Calculated properties

optPBE-vdW run on VPd5 (space group Cmmm), (100) surface, 5.8 Å film (remark: doubtful) finished: spin polarisation near the Fermi level = 51.62 %
r2SCAN run on orthorhombic FrCuO(100) surface (space group Cmcm, no. 63), 12.2 Å thick film finished: electron affinity = 1.29 eV
SevenNet-0 (machine-learned potential) run on tetragonal Co6LiZnGa4 (space group I4/mmm, no. 139) finished: VRH shear modulus G = 47.68 GPa, Hill Young's modulus EH = 130.2 GPa, frequency of the highest optical mode at Γ in the computed cell = 480.7 cm⁻¹, Poisson's ratio (Voigt–Reuss–Hill average) = 0.365, longitudinal wave velocity of the polycrystalline aggregate = 5.221 km s⁻¹, S-wave velocity of the polycrystalline material = 2.406 km s⁻¹
PET-OMat-S (machine-learned potential) run on TiAu2Cu (space group P4/mmm), Hg substituting for Au, 1 in 16 finished: ΔE_sub = 0.70 eV
r2SCAN run on orthorhombic Ta6AgAu3 (space group Amm2, no. 38) finished: density of states within about 0.4 eV of the Fermi energy = 0.556 states/eV per atom, VRH shear modulus G = 73.10 GPa, Hill Young's modulus EH = 195.7 GPa, mixing energy relative to Ta3Ag2 and Ta3Au2 in the I4/mmm structure = -6.280 meV per atom, Poisson's ratio (Voigt–Reuss–Hill average) = 0.338, longitudinal wave velocity of the polycrystalline aggregate = 4.208 km s⁻¹
MACE-MPA-0 (machine-learned potential) run on tetragonal RbK2PtO4(100) surface (space group I-4m2, no. 119), 12.7 Å thick film finished: specific surface energy = 0.51 J/m²
TM run on orthorhombic ScHfTi6 (space group Amm2, no. 38) (remark: doubtful: it includes the strain energy of another functional's geometry) finished: heat of formation = 0.04 eV atom⁻¹
LDA run on Ba2AgSi (space group R3m) (remark: doubtful: it includes the strain energy of another functional's geometry) finished: heat of formation = -0.25 eV atom⁻¹
LDA run on hexagonal Nb2RuAl3 (space group P63/mmc, no. 194) (remark: doubtful: the average over energy may be far from the value at the Fermi level itself, and can even change the other way) finished: density of states within about 0.4 eV of the Fermi energy = 0.645 states/eV per atom
r2SCAN run on monoclinic MgBeSe2(010) surface (space group Cm, no. 8), 7.7 Å thick film finished: IP = 6.33 eV
PBEsol run on tetragonal La3ScPd12 (space group P4/mmm, no. 123), point defect La(i)⁰, 32-site supercell, all Δμ = 0 relative to the elemental phases finished: defect formation enthalpy ΔHf = 5.61 eV
r2SCAN run on orthorhombic LuPdSi (space group Fdd2, no. 43) finished: lattice parameter along the a axis = 5.680 Å, lattice constant b = 5.681 Å, c-axis lattice parameter = 14.30 Å, D_calc = 8.908 g/cm³, nearest-neighbor distance averaged over all atoms = 2.587 Å, Pd–neighbour distance averaged over the 3 closest atoms = 2.352 Å
rev-vdW-DF2 run on orthorhombic Au7InSn2Sb2 (space group Fmmm, no. 69), point defect Zn(Au) (6-fold site), substitution level 1/14 finished: density of states within about 0.4 eV of the Fermi energy = 0.427 states/eV per atom
HSE12s run on CdS (space group R3m), (11-20) surface, 4.1 Å film finished: theoretical smallest valence-to-conduction band gap at the same k-point = 3.318 eV; vs experiment: bulk CdS (P63mc): band gap = 2.4 eV (295 K)
r2SCAN+D3(BJ) run on orthorhombic KAs (space group P212121, no. 19) finished: heat of formation = -0.61 eV atom⁻¹; vs experiment: formation enthalpy = -102.9 kJ/mol (298 K)
HSE06 run on rhombohedral ScV2AlO6 (space group R3, no. 146), point defect Va(V)⁰ (site 2 of 2), 40-site supercell finished: density of states within about 0.4 eV of the Fermi energy = 0.000 states/eV per atom, net spin magnetisation per cell = 11 Bohr magnetons, highest spin magnetic moment among all atomic sites = 1.663 Bohr magnetons
HSE06 run on barium copper sulfur fluoride, thin (100)-oriented layer, approximately 8 Å thick, with Br on the outermost F sites finished: theoretical band-gap energy = 2.71 eV
r2SCAN run on rhombohedral HgMgTe2(11-20) surface (space group R3m, no. 160), 6.9 Å thick film finished: theoretical band-gap energy = 1.60 eV
r2SCAN run on tetragonal La2Ni2Ag(101) surface (space group P4/mbm, no. 127), 10.1 Å thick film finished: specific surface energy = 1.08 J/m²
r2SCAN run on trigonal GaAlBP3 (space group P3m1, no. 156) finished: theoretical max. energy gap near EF = 0.760 eV, theoretical energy gap between occupied and unoccupied states = 0.760 eV
PBEsol run on hexagonal Mg10Zn3Ga3 (space group P-62m, no. 189), point defect Cu(Mg) (next to 3 Ga, 2 Mg and 3 Zn), substitution level 1/20 (remark: doubtful) finished: density of states within about 0.4 eV of the Fermi energy = 0.368 states/eV per atom
PET-OMat-S (machine-learned potential) run on hexagonal MgCuSb (space group P63mc, no. 186) finished: VRH shear modulus G = 22.33 GPa, Hill Young's modulus EH = 59.97 GPa, second-order elastic constant C11 = 101.0 GPa, second-order elastic constant C12 = 65.95 GPa, second-order elastic constant C13 = 35.09 GPa, second-order elastic constant C33 = 102.3 GPa
rVV10 run on trigonal HfZrTiS6 (space group P3m1, no. 156), point defect Sb(S) (site 6 of 6), substitution level 1/24 (remark: doubtful: the moment doesn't fit the electron count, so bands are partly filled on this k-mesh) finished: net spin magnetisation per cell = 0.515 Bohr magnetons, highest spin magnetic moment among all atomic sites = 0.133 Bohr magnetons
PBEsol run on orthorhombic Cd4Hg3Te7 (space group Imm2, no. 44) finished: lattice parameter along the a axis = 4.602 Å, lattice constant b = 4.602 Å, c-axis lattice parameter = 45.36 Å